DFT results

| crystal | case | method | remark | energy of the crystal that it was cut from relative to the bulk monoclinic (P21/c) phase [meV per cation] |
|---|---|---|---|---|
| polar o-phase (Pca21) HfO2 (001) film with 4 layers of metal ions and vacuum on both sides | bulk polarization along c, pristine surfaces, named by the polarization of the unrelaxed slab | r²SCAN on r²SCAN+rVV10 geometries | not checked against measurements | 61.7 |
| a free-standing (110) film of 8 cation layers cut from cubic (Fm-3m) ZrO2 | bare | one-shot HSE06 on r²SCAN+rVV10 orbitals and geometries | not checked against measurements | 174.4 |